Simulation summary

BiCuPdSe₃ (001) (space group P2₁2₁2₁, no. 19), t_film = 6.7 Å / r²SCAN+D3(BJ)-ATM / calculated smallest valence-to-conduction band gap at the same k-point 1.073 eV
C₂Ca₂Ni (space group P3̄m1, no. 164), neutral V_C, cell size N_atoms = 30 / r²SCAN+rVV10 / electronic DOS in a window of about ±0.4 eV centered on the Fermi energy 0.503 states/eV per atom
AlB2-type yttrium diboride (101̄1), t_film = 11.4 Å / SG4 / WF 3.1 eV
Li2CaPbCl6 (space group R3) / PBEsol / calculated widest gap in the density of states around EF 4.007 eV / calculated E_LUMO − E_HOMO 4.007 eV
H₄I₂O₂V (space group C2/m, no. 12) / HSE06 / largest atomic spin magnetic moment 2.218 μ_B
Al₃AuRh₂Zr₃ (space group P6̄2m, no. 189) / HSE06 / electronic DOS in a window of about ±0.4 eV centered on the Fermi energy 0.265 states/eV per atom
CN₃Nb₄Ta₄ (space group P3m1, no. 156), neutral Oᵢ, pure-element reservoirs, 48-atom supercell / HSE06 (remark: doubtful: it includes the strain energy of another functional's geometry) / E_f -2.4 eV
Ca₂In₂S₅ (space group P3̄m1, no. 164), nanosheet, 2-layer / mTASK / calculated electronic band gap 2.4 eV